Calculated properties

Within BLYP, Nb2Ru [P-3m1, trigonal] (remark: doubtful: it includes the strain energy of another functional's geometry) is found to have a formation enthalpy of -0.18 eV per atom.
The (001) surface of YZr5Zn6 [Immm] (14.1 Å film) was studied in GGA-PBEsol, where its surface energy per unit area equals 1.85 J/m².
Within HSE06, CaFe3O4 [Pm-3m, cubic] is found to have a largest local spin magnetic moment μ_spin of 3.650 μB.
Within HSE06, LaCuAlSi2 [I-4m2, tetragonal] (remark: doubtful: it includes the strain energy of another functional's geometry) is found to have a formation enthalpy of -0.53 eV per atom.
Within GGA-PBEsol, Sb_N (3-fold site) in P4N6O [Pnnm, orthorhombic] (1 in 24) is found to have a theoretical widest band gap in the vicinity of the Fermi level of 2.862 eV and a theoretical HOMO-LUMO energy gap ΔE_HL of 2.862 eV.
The (110) surface of AgAu3Sn [C2/c] (9.1 Å film) was studied in HSE06, where its theoretical band gap E_g equals 0.00 eV.
GdDyV2O8 [I-4m2, tetragonal] was studied in PBE0, where its largest local spin magnetic moment μ_spin equals 6.878 μB.
Within GGA-PBEsol, Mo_Ta in L12 TaRh3 (1 in 8) is found to have a substitution energy of 1.55 eV.